* ε-Ti2N in P42/mnm, +2.4% (001) biaxial strain: DFT-PBEsol e-ph resistivity at room temperature (I ∥ ab) 41.76 micro-ohm cm, phonon-limited resistivity along the c axis at room temperature 14.76 micro-ohm cm, electron-phonon coupling constant λ 0.357, electronic mean free path ℓ at room temperature 5.372 nm